DFT results

aqueous Si-N acid hydrolysis of Si(NH2)F2-N(SiH3)2 (SiN cluster model) with H3O⁺, plus 3 explicit H2O, etchant conc. 1 M, proceeding associatively by LC-ωPBE-D3(BJ)/SMD//B3LYP-D4 (remark: this method missed its lab check; the change with temperature is unreliable; ωB97M-V's Si-N barriers are far below those from measured etch rates) -> log10 of the Eyring rate constant per bond (s⁻¹) at 80 °C and 1 M etchant 5.6, log10 of the Eyring rate constant per bond (s⁻¹) at 160 °C and 1 M etchant 5.1
GaN:Te (P63mc, [Te] = 2.7×10²¹ cm⁻³, 6.25% of N sites), periodic neutral impurities, r2SCAN lattice of the undoped host, spin-orbit coupling neglected by TASK on r2SCAN geometries (remark: not checked against measurements; its carriers are neither clearly free nor bound; the valence band edge is ill-defined) -> computed mean energy of the Te p level in the gap (above the valence band edge) 0.67 eV, computed bottom of the Te p level in the gap (above the valence band edge) 0.33 eV, computed top of the Te p level in the gap (above the valence band edge) 1.18 eV, occupation of the in-gap Te p state 100 %, share on Te of the Te p level in the gap 39 %
SiHOCH3(a) → CH3O(a) + SiH(a) at the Si-terminated TaSi2(10-12) surface by rev-vdW-DF2 -> oxygen-silicon distance in the activated complex (bond being broken) 2.23 Å, imaginary frequency of the transition state (magnitude, rigid slab) 97 cm⁻¹, net Bader charge of the adsorbate at the transition state -0.79 e, ZPVE correction to the forward barrier height -0.02 eV
gaseous SnHMe3, name: hydridotrimethyltin by CCSD(T)//ωB97X-D3(BJ) (remark: not checked against measurements) -> IE_v 9.93 eV, AIE 8.95 eV
corundum (Al2O3), substitutional Pt impurity at the Al site, chemical potentials referenced to the elemental phases by DFT-HSE06 (remark: a hybrid suits this metal reservoir poorly; not checked against measurements) -> energy of defect formation with the Fermi level at the gap centre 9.03 eV, stable charge state q at midgap EF 0.00 e, formation energy at the VBM for charge state +2 4.88 eV, formation energy at the VBM for charge state +1 4.97 eV, formation energy at the VBM for charge state 0 9.03 eV, formation energy at the VBM for charge state -1 13.78 eV
pristine copper (111) substrate, Si atom (in ClH2Si; bonded to 2 H and Cl, and to 3 Cu of the surface) of the adsorbed product of the step SiH2Cl2 → SiH2Cl* + Cl*, adsorbed at an areal density of 1.14/nm² by r2SCAN+rVV10 (remark: the product may have lower forms) -> shortest Si-H bond distance 1.48 Å, d_max(Si–H) 1.59 Å, d(Si–Cl) 2.12 Å, d_min(Si_ads–Cu_surf) 2.28 Å, largest Si(adsorbate)–Cu(surface) bond distance 2.73 Å, vertical offset Δz from the highest non-H atom of the pre-adsorption surface 2.0 Å
wurtzite GaN with 12.5% Be on the cation sublattice compensated by V_N on 4.17% of N sites, unstressed, one Ga42Be6N46 SQS, uniform polarity inversion across the flat-layer hexagonal state by HSE06 on r2SCAN+rVV10 geometries (remark: not checked against measurements) -> activation barrier for ferroelectric switching 450.4 meV per formula unit
trigonal Te (space group P3121), B on Te's site by DFT-HSE06 (remark: this charge state isn't settled) -> d_min(B–Te), q = -1 2.11 Å, B off-site displacement, q = -1 1.13 Å, d_min(B–Te), q = -3 2.25 Å, B off-site displacement, q = -3 1.11 Å